{"formula": "γ-palladium(II) chloride", "xc": "MN15", "calculated Eg^dir [eV]": 4.585}
{"formula": "Fe-Co-In compound Fe5Co6In", "sg": "Immm", "case": "under biaxial strain of -0.8% in the (001) plane", "xc": "HSE06", "calculated E_gap [eV]": 0.00}
{"formula": "Pt-Ni-Co-Al compound Pt2Ni3CoAl6", "sg": "Amm2", "xc": "MS-B86bl", "N(E) within ~0.4 eV of EF [states/eV per atom]": 0.402, "near-EF spin polarization [%]": -7.60, "max. atomic spin moment ms [μB]": 0.974}
{"formula": "TiSi (titanium monosilicide)", "sg": "P4/mmm", "case": "same cell size and shape as TiAl", "xc": "PBEsol", "calculated E_gap [eV]": 0.00, "measured": "unstrained TiSi (Pnma): band gap 0 eV (metallic, no gap)"}